Simulation summary

RuCu3Al4 (space group No. 123), neutral copper-on-ruthenium antisite defect (Cu_Ru), 32-atom cell, from the pure elements; TM (remark: doubtful: it includes the strain energy of another functional's geometry); ΔEf 0.98 eV
Sb4SiSe4S4 (space group No. 44); r2SCAN; 50th-percentile optical transition energy 3.573 eV; alloy formation enthalpy from the F-43m parent compounds Sb4SiSe8 and Sb4SiS8 3.579 meV per atom
RuPtP(110) surface (space group No. 216), 3.9 Å film; r2SCAN; electronic density of states near the Fermi level (within about 0.2 eV) 1.184 states/eV per atom
Mg2PdAl(0001) surface (space group No. 194), 17.2 Å film; mBEEF (remark: doubtful); WF 3.21 eV
Al5P4As (space group No. 8), neutral phosphorus-on-arsenic antisite defect (P_As), 50-atom cell; DD-r²SCANH; calculated largest eigenvalue gap in the neighborhood of the Fermi level 2.534 eV; calculated energy gap between occupied and unoccupied states 2.534 eV
Ga4AlAs4Sb(11-20) surface (space group No. 160), 4.1 Å film; optPBE-vdW; ionization potential 5.35 eV
Ti3InAl2(110) surface (space group No. 123), 4.0 Å film; HSE06; calculated electronic band gap 0.00 eV
Ba4As2Se (space group No. 227); WC (remark: doubtful: it includes the strain energy of another functional's geometry); E_f -1.27 eV atom⁻¹
Ti4Ru (space group R-3m), (10-10) surface, 6.4 Å film; HSE03; electronic density of states near the Fermi level (within about 0.2 eV) 0.926 states/eV per atom
Mg2Sc3Ag (space group No. 123); PBEsol; electronic density of states near the Fermi level (within about 0.4 eV) 1.078 states/eV per atom; Hill shear modulus 28.77 GPa; Hill Young's modulus EH 74.40 GPa; single-crystal elastic constant C11 82.42 GPa; single-crystal elastic constant C12 54.37 GPa; single-crystal elastic constant C13 50.91 GPa
MgCdSTe (space group No. 24), neutral magnesium vacancy (V_Mg), 32-atom cell; SCAN+rVV10; maximum local spin moment 0.110 Bohr magnetons
Ca2Al2O5 (space group No. 46), sodium incorporated on the calcium sublattice (Na_Ca), 1 in 8; r²SCAN+D3(BJ)-ATM; energy of substitution 4.68 eV
NbRh (space group No. 51), cadmium incorporated on the rhodium sublattice (Cd_Rh) (site 1 of 2), 1 in 12; PBEsol; energy of substitution 1.64 eV
cinnabar CdTe, scandium incorporated on the cadmium sublattice (Sc_Cd), 1 in 12; PBEsol; calculated largest eigenvalue gap in the neighborhood of the Fermi level 0.409 eV; calculated energy gap between occupied and unoccupied states 0.000 eV [observed: undoped CdTe (zinc blende, F-43m): band gap 1.47 eV (298 K)]
HfAuAg (space group P4/nmm), Ni substituting for Au, 1 in 8; r2SCAN; energy of substitution 0.75 eV
UCu2P2(11-20) surface (space group No. 164), 5.8 Å film; PBEsol+SOC; magnetic moment 0.35 μB per atom
Ra2LaOsO6(110) surface (space group No. 225), 12.2 Å film; HSE06 (remark: not the ground state); maximum local spin moment 1.669 Bohr magnetons
Ni5GaSe8 (space group No. 119), neutral selenium vacancy (V_Se) (next to 4 Ni), 28-atom cell; HSE03; electronic density of states near the Fermi level (within about 0.4 eV) 0.456 states/eV per atom
Pt2Pd(110) surface (space group No. 139), 5.9 Å film; r²SCAN+D3(BJ)-ATM; surface energy σ 2.23 J/m^2
AgCrTiS4 (space group No. 24), neutral silver vacancy (V_Ag), 28-atom cell, from the pure elements; r2SCAN; ΔEf 0.96 eV
K2LiGaAs2(110) surface (space group No. 64), 4.8 Å film; optB88-vdW; calculated lowest direct bandgap 0.931 eV
Fe5SbAs3 (space group No. 44); HSE06 (remark: doubtful: it includes the strain energy of another functional's geometry); E_f 0.00 eV atom⁻¹
LaAu2In2(100) surface (space group No. 139), 8.7 Å film; PBEsol; electronic density of states near the Fermi level (within about 0.2 eV) 0.593 states/eV per atom
rocksalt ThC (space group No. 225); r²SCAN+D3(BJ); electronic density of states near the Fermi level (within about 0.4 eV) 0.422 states/eV per atom